Computed values

crystal; symmetry; system; functional; enthalpy of formation [eV per atom]; experiment
Ge2As2S7; Fdd2; -; r²SCAN; -0.28; -
In6Ga; P4/mmm; -; r²SCAN; 0.03; -
HfN; P63/mmc; without spin polarization; r²SCAN; -1.95; HfN (Fm-3m): formation enthalpy -368.84 kJ/mol (298 K)
Be2HgP2; P-3m1; -; r²SCAN+rVV10; -0.03; -